DFT results

Formula  Symmetry  Functional  Bandgap calculated with the HSE06 hybrid functional [eV]
ZnSnAs<sub>2</sub>P<sub>12</sub>  Pnma, orthorhombic  hybrid DFT (HSE06)  1.14
BaZnO<sub>2</sub>  P3<sub>1</sub>21, trigonal  hybrid DFT (HSE06)  3.94